Calculated properties

## surface-hydroxylated α-Al₂O₃(0001) with bridge-bonded OH at an areal density of 15.3 nm⁻², band of the Mo-F stretch of F bonded to Mo (mixed with the bend of OH bonded to two Al; the lower in wavenumber of 2 such; one mode per cell) at the reacting site before the step O-H* + O-MoF5* → (O)2MoF4* + HF (earlier: MoF6 binds at O-H and loses F as HF), cell area 1.4 nm²
r2SCAN+rVV10 results
average length of the bonds undergoing the stretching vibration: 1.891 Å
Cartesian IFC between the bonded atoms in the bond direction: 17.9 eV/Å²

## β-Si₃N₄(0001) functionalized with NH₂ at 6.0/nm² and NH at 6.0/nm², band of the antisymmetric C-H stretch of CH3 bonded to N (the lower in wavenumber of 2 such; one mode per cell) at the reacting site after the step N-H* + SiMe2(NMe2)2 → N-SiMe(NMe2)2* + CH4, cell area 1.5 nm²
GGA-PBEsol results
remark: the product may have lower forms
average length of the bonds undergoing the stretching vibration: 1.111 Å

## bare Si(100), with buckled dimers (p(2×2)), band of the Hf-Cl stretch of Cl bonded to Hf (the higher in wavenumber of 2 such; one mode per cell) at the reacting site after the step HfCl4 → HfCl3* + Cl*, 1.2 nm² cell
rev-vdW-DF2 results
remark: the product may have lower forms
average length of the bonds undergoing the stretching vibration: 2.306 Å

## α-cristobalite SiO2(101) with 4.9 single silanols per nm², band of the symmetric In-C stretch of CH3 bonded to In (one mode per cell) at the reacting site after the step O-H* + InMe3 → O-InMe2* + CH4, 1.6 nm² cell
rev-vdW-DF2 results
remark: the product may have lower forms
average length of the bonds undergoing the stretching vibration: 2.149 Å